DFT results

1. α-cristobalite SiO2(101) surface with 4.9 single silanol groups/nm², reaction B-O-H* + Sn(NMe2)4 → B-O-Sn(NMe2)3* + HNMe2 (next cycle's ligand exchange; following O-H* + BCl3 → O-BCl2* + HCl and then O-BCl2* + H2O → O-BCl(OH)* + HCl and then O-BCl(OH)* + H2O → O-B(OH)2* + HCl; the grafted B is bonded to one O of the surface), simulation cell of area 1.63 nm²: r2SCAN+rVV10 theoretical initial band gap Eg of the thin slab with its surface states 6.63 eV, theoretical thin-slab band gap including surface states at the transition state 3.50 eV, theoretical band gap of the thin slab after the reaction step (surface states included, any gas-phase product removed) 3.55 eV